At the HSE06 hybrid DFT level, the (Y<sub>Zr</sub> + Ta<sub>Hf</sub>) complex in ordered Hf<sub>0.5</sub>Zr<sub>0.5</sub>O<sub>2</sub> (space group Pc) (polar orthorhombic phase, Hf and Zr in alternate (001) planes, charge -1, spin 1/2, about C1 symmetry, nucleus: Ta with 7 O at 1.95 to 2.29 Å, part of the defect and with the most spin) (remark: transition-metal guests' couplings missed their lab check; much of the isotropic part may be the PAW potential's error; the PAW potential made test molecules' isotropic parts too large; the orbital term is left out, and may be large; the isotropic part lacks core polarization; in a test radical the isotropic part was over 25% off the all-electron value) shows an isotropic ¹⁸¹Ta hyperfine coupling a of -458 MHz.